{"compound": "MgCdHg2S4", "space_group": "Pmm2", "system": "on the lattice of MgCdHg2Se4", "method": "PET-OMAD-S (machine-learned potential)", "GH [GPa]": 18.26, "E_Hill [GPa]": 45.68, "Poisson's ratio (Voigt–Reuss–Hill average)": 0.251, "longitudinal wave velocity of the polycrystalline aggregate [km s⁻¹]": 3.330, "polycrystalline shear wave velocity [km s⁻¹]": 1.920, "θD from elastic constants [K]": 209.2}
{"compound": "NbRh2", "space_group": "Fd-3m", "method": "PET-OMat-S (machine-learned potential)", "GH [GPa]": 111.4, "E_Hill [GPa]": 287.2, "c11 [GPa]": 348.4, "c12 [GPa]": 165.1, "c44 [GPa]": 127.0, "Poisson's ratio (Voigt–Reuss–Hill average)": 0.288}
{"compound": "BaRh2O6", "space_group": "P-31m", "method": "SevenNet-0 (machine-learned potential)", "GH [GPa]": 20.22, "E_Hill [GPa]": 56.11, "c11 [GPa]": 119.6, "c12 [GPa]": 87.47, "c13 [GPa]": 60.78, "c33 [GPa]": 101.1}
{"compound": "Mg7S2Te5", "space_group": "R3m", "method": "MACE-MPA-0 (machine-learned potential)", "GH [GPa]": 14.54, "E_Hill [GPa]": 39.24, "c11 [GPa]": 67.89, "c12 [GPa]": 34.87, "c13 [GPa]": 28.01, "c33 [GPa]": 72.98}
{"compound": "WOs2Ga", "space_group": "P4/mmm", "method": "MACE-MPA-0 (machine-learned potential)", "GH [GPa]": 127.8, "E_Hill [GPa]": 338.3, "c11 [GPa]": 531.0, "c12 [GPa]": 176.6, "c13 [GPa]": 272.8, "c33 [GPa]": 379.3}
{"compound": "CoNi5", "space_group": "Cmmm", "method": "SevenNet-l3i5 (machine-learned potential)", "GH [GPa]": 97.42, "E_Hill [GPa]": 256.2, "Poisson's ratio (Voigt–Reuss–Hill average)": 0.315, "longitudinal wave velocity of the polycrystalline aggregate [km s⁻¹]": 6.320, "polycrystalline shear wave velocity [km s⁻¹]": 3.286, "θD from elastic constants [K]": 495.2}
{"compound": "CrSO4", "space_group": "C2/c", "method": "PBEsol", "GH [GPa]": 14.82, "E_Hill [GPa]": 35.03, "largest local magnetic moment (spin contribution) [μ_B]": 3.625, "50th-percentile optical transition energy [eV]": 9.711, "Poisson's ratio (Voigt–Reuss–Hill average)": 0.182, "longitudinal wave velocity of the polycrystalline aggregate [km s⁻¹]": 3.598}
{"compound": "Cd3Zn2SSe4", "space_group": "R3m", "method": "Stillinger-Weber (force field)", "GH [GPa]": 31.88, "E_Hill [GPa]": 81.33, "c11 [GPa]": 113.7, "c12 [GPa]": 41.09, "c13 [GPa]": 33.88, "c33 [GPa]": 100.5}